DFT results

| crystal | case | theory | remark | mean energy of the second-lowest Sc d level in the conduction band (above the valence band edge) [eV] | bottom of the second-lowest Sc d level in the conduction band (above the valence band edge) [eV] | top of the second-lowest Sc d level in the conduction band (above the valence band edge) [eV] | filling of the second-lowest Sc d level in the conduction band [%] | share on Sc of the second-lowest Sc d level in the conduction band [%] |
|---|---|---|---|---|---|---|---|---|
| Sc-substituted GaP (F-43m, 3.12% Sc occupancy on the Ga site, 7.7×10²⁰ cm⁻³) | neutral dopants on a regular lattice, r2SCAN cell of the dopant-free crystal, SOC off | HSE06 on r²SCAN geometries | not checked against measurements | 2.89 | 2.89 | 2.89 | 0.0 | 47 |